DFT results

[hybrid DFT (HSE06)] diamond cubic elemental silicon in Fd-3m, Te_Si–Al_Si pair, net spin 0 μB at charge +1 and 1 μB at charge 0 (remark: depends on the cell's size): mass-weighted displacement ΔQ between the charge states (+1/0) = 0.84 amu^½ Å, largest displacement of an atom between the charge states (+1/0) = 0.06 Å
[ωB97M-V//r2SCAN+rVV10] C2H6 on clean AlN(10-10), coverage 1.08 per nm², intact (remark: not checked against measurements): adsorption energy (negative if bound) = -0.54 eV